DFT results

DFT (r2SCAN) gives tetragonal Mg₄Sb₂N (I4/mmm) a wavelength at the reflectance minimum of 720 nm and a R at the reflectance dip of 16 %.
DFT (r2SCAN) predicts that hexagonal Y₆RhGa₂ (P6̄2m) has a wavelength at the reflectance minimum of 460 nm and a R at the reflectance dip of 42 %.
DFT (r2SCAN) predicts that LiPdH (P4/mmm) has a wavelength at the reflectance minimum of 730 nm and a R at the reflectance dip of 20 %.
DFT (r2SCAN) gives orthorhombic Sc₅AsSe₄ (Immm) a wavelength at the reflectance minimum of 550 nm and a R at the reflectance dip of 11 %.
DFT (r2SCAN) gives orthorhombic MgZn (Cmmm) a wavelength at the reflectance minimum of 520 nm and a R at the reflectance dip of 79 %.
DFT (r2SCAN) gives hexagonal Ni₂SnGe (P6̄m2) a wavelength at the reflectance minimum of 420 nm and a R at the reflectance dip of 41 %.
DFT (r2SCAN) gives Ti2PdPt3 (Cmmm) a wavelength at the reflectance minimum of 460 nm and a R at the reflectance dip of 55 %.
DFT (r2SCAN) gives tetragonal LaRuGe (I4/mmm) a wavelength at the reflectance minimum of 720 nm and a R at the reflectance dip of 49 %.